DFT results

compound  symmetry  method  electron effective mass [m0]
AgBrN₂  Amm2  r2SCAN+rVV10  0.41
AgGaTe₃  C2/c  r2SCAN+rVV10  0.41
LiNaNpO₄  Imma  DFT (r2SCAN)  6.10
CrMg₃₀O₃₂V  P4/mmm  r2SCAN+U  2.70
CaYGa3O7  Cmm2  DFT (r2SCAN)  0.42
Ag₆MgS₄  P4₂/nmc  DFT (r2SCAN)  0.27
sulvanite-type Cu₃Te₄V  -  r2SCAN+rVV10  2.10
CuMg14ZnO16  P4/mmm  DFT (r2SCAN)  4.10
AlF₆LiTl₂  Fm3̄m  DFT (r2SCAN)  0.47
C20H12ClFO2S  P-1  r2SCAN+rVV10  4.80
CdNa₂S₄Zr  P2/m  DFT (r2SCAN)  0.69
K2NiF4-type F₄Rb₂Zn  -  DFT (r2SCAN)  0.49
BaMnPbSe₃  Cmcm  r2SCAN+rVV10  0.70
FrLiTe₂Zn  I4̄m2  r2SCAN+rVV10  0.20
DyK₃Se₆Tb₂  C2/m  r2SCAN+rVV10  0.52
HoO₁₂P₄Rb  P2₁/c  DFT (r2SCAN)  0.54
Na₃Pr₂Se₆Sm  C2/m  r2SCAN+rVV10  0.49
CaI₄In₂  C2/m  r2SCAN+rVV10  1.10
C₂NaO₆Tm  C2/c  DFT (r2SCAN)  1.10
Sr2Pb2ErCu3O8  P4/mmm  DFT (r2SCAN)  0.95
CdNa₂O₆Si₂  Pmn2₁  DFT (r2SCAN)  0.47
Au₂BaF₈  I4̄  DFT (r2SCAN)  14.00
HoN₃Y₂  P3̄m1  DFT (r2SCAN)  0.22
O₉Ta₃Y  Pnma  DFT (r2SCAN)  1.40